First-principles data

PBE predicts that a two-dimensional structure of ordered WS0.5Se1.5 (P2/m) (2L) has a calculated band gap of 1.33 eV.